Calculated properties

Within r2SCAN+rVV10//rev-vdW-DF2, CH* + O* → OH* + C* on the Mo(321) surface (remark: not checked against measurements) is found to have a reaction energy (each species adsorbed separately) of 0.60 eV.

Within RPBE//rev-vdW-DF2, the reaction Ru(chd)(CO)3* + O* → Ru(chd)(CO)2* + CO2* on Ru(0001) (chd: 1,3-cyclohexadiene) (remark: this method puts whole depositions too far uphill) is found to have a reaction energy (each species adsorbed separately) of 0.73 eV.

Within rev-vdW-DF2, the reaction MoO(NH)* → MoO* + NH* on Mo/N-terminated β-Mo2N(001) (remark: this method puts whole depositions too far uphill) is found to have a reaction energy (each species adsorbed separately) of 0.89 eV.

Within r2SCAN+rVV10//rev-vdW-DF2, the reaction Al(C2H5)* → Al* + C2H5* on Al/Co-terminated CoAl(110) (remark: this method puts whole depositions too far uphill; the slab's lower magnetic state isn't used) is found to have a reaction energy (each species adsorbed separately) of 0.53 eV.

Within RPBE//r2SCAN+rVV10, the etch step (*N)2(*NH)SiCl + H2O(g) → (*N)2SiCl(OH)···*NH2 (H2O adding across the Si-N back bond (to *NH)) on β-Si3N4(0001) with 6.0 NH2 and 6.0 NH per nm² (1.50 nm² cell) (remark: not checked against measurements; other bonds change too; the product isn't quite the equation's) is found to have a reaction energy (from the separated reactants to the product) of -0.52 eV.

Within rev-vdW-DF2, the loss of one H atom from adsorbed CH₃CH(C)NCHCNCCH₂ to the Ni(111) surface, leaving CH₃CH(C)NCHCNCCH* and H* (remark: not checked against measurements) is found to have a reaction energy (each species adsorbed separately) of -0.12 eV.

Within ωB97M-V//r2SCAN+rVV10, the reaction O-H* + Hf(OiPr)4 → O-Hf(OiPr)3* + iPrOH (Hf(OiPr)4 = tetraisopropoxohafnium) at a full inhibitor layer of bis(dimethylamino)dimethylsilane (bound by SiMe2(NMe2)2 + H* → SiC4H12N* + C2H7N; 2.1 per nm²), less one molecule per cell, on amorphous SiO2 with 4.1 OH per nm² (1.45 nm² cell) (remark: not checked against measurements; one patch of a glass that a learned potential made; the reference layer relaxed to a lower form; the slab has a lower form) is found to have a reaction energy (from the separated reactants to the adsorbed products) of -2.05 eV.

BN* → B* + N* on Ir(111) was studied in optB88-vdW//rev-vdW-DF2 (remark: not checked against measurements), where its reaction energy (each species adsorbed separately) equals -0.37 eV.

the reaction CH3Cl* → CH3* + Cl* on N/Ti-terminated TiN(100) was studied in r2SCAN+rVV10//rev-vdW-DF2 (remark: not checked against measurements), where its reaction energy (each species adsorbed separately) equals -1.83 eV.

The reaction NH2* + butanal → N=C4H8* + H2O on AlN(0001) with three NH₂ and one NH₃ per four surface Al atoms (1.00 nm² cell) was studied in optB88-vdW//r2SCAN+rVV10 (remark: not checked against measurements; other bonds change too; the polar slab has an unscreened field), where its reaction energy (from the separated reactants to the adsorbed products) equals -0.19 eV, its reaction energy (from the separated reactants to the separated products) equals 0.10 eV and its desorption energy of the gaseous product equals 0.29 eV.

Within rev-vdW-DF2, SiH₃F(ads) → SiH₃(ads) + F(ads) on Si-terminated tetragonal MoSi₂(112) (remark: not checked against measurements) is found to have a reaction energy (each species adsorbed separately) of -1.12 eV.

Within optB88-vdW//rev-vdW-DF2, SiHI* → SiH* + I* on the Si-terminated CoSi₂(111) surface (remark: not checked against measurements) is found to have a reaction energy (each species adsorbed separately) of -0.17 eV.